Computed values

PBEsol at r2SCAN's lattice run on diamond cubic Si, substitutional boron impurity next to a substitutional bismuth impurity, charge 0, C3v symmetry, local vibrational mode: the only one, 2-fold degenerate finished: harmonic vibrational frequency (64-site supercell, single k-point) = 652 cm^-1
DFT (PBEsol) run on amorphous SiO2 with 4.1 OH per nm², band of the antisymmetric deformation of CH3 bonded to Si (6 modes per cell) at the reacting site after the step O-H* + SiMe3(OEt) → O-SiMe3* + EtOH, 1.5 nm² cell (remark: such values missed their lab check in r2SCAN+rVV10; one small patch, and a learned potential made the glass; the product may have lower forms) finished: intensity-weighted centroid of the harmonic frequencies = 1385 cm^-1
HSE06 at r2SCAN's lattice run on monoclinic HfO2, interstitial carbon atom, charge +2, C1 symmetry, local vibrational mode: the 2nd highest of 3, an asymmetric O-C-O stretch (remark: its lab check passed, but had no case like this) finished: wave number within the harmonic approximation = 1232 cm^-1
rev-vdW-DF2 run on β-Si3N4(0001) functionalized with NH2 at 6.0/nm² and NH at 6.0/nm², band of the scissor of NH2 bonded to Mo (one mode per cell) at the reacting site after the step N-MoCl4* + NH3 → N-MoCl3(NH2)* + HCl (earlier: MoCl5 binds at N-H and loses Cl as HCl; one surface proton had also moved), slab model with a cell area of 1.5 nm² (remark: such values missed their lab check in r2SCAN+rVV10; the product may have lower forms) finished: wave number (harmonic) = 1471 cm^-1